Calculated properties

monoclinic Co1 Ni2 Pt1 Si4 [Pm], uniaxially strained by -1% along [100] | r2SCAN | volume: 13 Å³/atom